the reaction HI* → H* + I* on Ir(111) precovered with 2.5 Me-amd per nm², 1.61 nm² cell, Me-amd: N,N'-dimethylacetamidinate | rev-vdW-DF2 (remark: the saddle is mainly another motion than the bond's breaking) | I-H separation at the saddle point for the dissociating bond 1.63 angstrom | ν_imag of the transition state (magnitude, slab frozen) 209 cm^-1 | net adsorbate charge at the transition state from Bader analysis 0.03 e | ZPVE correction to the forward barrier height 0.00 eV